Calculated properties

Formula & Space group & Functional & Result \\
\hline
Ca2YNbO6 & P21/c & r²SCAN & bulk modulus 151 GPa \\
La₃AlTe₆ & Cmc2₁, No. 36 & r2SCAN with spin–orbit coupling & valence spin splitting 0.00 meV; conduction spin splitting 0.00 meV \\